- Al$_2$InP$_3$ (Immm): r²SCAN min. optical phonon freq. at Γ (imag. as negative) 59.44 cm-1
- TiHf$_2$Te$_6$ (P$\bar{3}$m1), (0001) in-plane biaxial strain of -1%: rVV10 min. optical phonon freq. at Γ (imag. as negative) 19.05 cm-1